Calculated properties

When Pd8SnAs2 [No. 2] is calculated with DFT-r2SCAN, the Pd 4d PDOS per atom integrated over occupied states is 9.3, the mean energy of the filled palladium 4d states measured from the Fermi level is -2.92 eV, the Sn 5s PDOS per atom integrated over occupied states is 1.4, the mean energy of the filled tin 5s states measured from the Fermi level is -8.08 eV, the Sn 5p PDOS per atom integrated over occupied states is 2.5 and the mean energy of the filled tin 5p states measured from the Fermi level is -3.83 eV. When W2Ru5SiB2 [P4/mbm] is calculated with DFT-r2SCAN, the W 5d PDOS per atom integrated over occupied states is 4.7, the mean energy of the filled tungsten 5d states measured from the Fermi level is -3.40 eV, the Ru 4d PDOS per atom integrated over occupied states is 7.3, the mean energy of the filled ruthenium 4d states measured from the Fermi level is -3.70 eV, the Si 3p PDOS per atom integrated over occupied states is 2.6 and the mean energy of the filled silicon 3p states measured from the Fermi level is -5.09 eV. We ran DFT-r2SCAN on SrAg [Pnma] and found that its Ag 4d PDOS per atom integrated over occupied states is 9.9 and its mean energy of the filled silver 4d states measured from the Fermi level is -5.02 eV. We ran DFT-r2SCAN on Na4Cd2Si3O10 [No. 15] and found that its Cd 4d PDOS per atom integrated over occupied states is 9.9, its barycentre of the filled part of the Cd 4d band referenced to the valence band edge E_v is -6.10 eV, its Si 3p PDOS per atom integrated over occupied states is 0.9, its barycentre of the filled part of the Si 3p band referenced to the valence band edge E_v is -3.87 eV, its O 2p PDOS per atom integrated over occupied states is 5.2 and its barycentre of the filled part of the O 2p band referenced to the valence band edge E_v is -2.25 eV.